rev-vdW-DF2 run on CH₃O adsorbed on Rh(100), 1.16 nm² cell finished: work function at an adsorbate density of 6.0 nm⁻² = 3.92 eV, layer-averaged Bader charge of the adsorbates at a surface density of 6.0 nm⁻² = -0.45 e, work function at an adsorbate density of 6.9 nm⁻² = 3.86 eV, layer-averaged Bader charge of the adsorbates at a surface density of 6.9 nm⁻² = -0.45 e, work function at an adsorbate density of 7.7 nm⁻² = 3.70 eV, layer-averaged Bader charge of the adsorbates at a surface density of 7.7 nm⁻² = -0.45 e